Simulation summary

Compound, Symmetry, Case, Method, Remark, Result
TiV₃O₆, "R3, No. 146", -, PET-OMat-S (machine-learned potential), without LO-TO splitting, maximum zone-center phonon frequency (no LO-TO splitting) 617 cm-1
Mn2PAsS6, -, sheet, GGA-PBE, -, maximum local spin moment 2.027 μ_B
In₅P₄As, "I4̄, No. 82", -, PBE+D3, -, average electron effective mass 0.03 m₀
ZrTiS₄, "I4̄m2, No. 119", -, GGA-PBE, doubtful, electronic density of states near the Fermi level (within about 0.2 eV) 0.084 states/eV per atom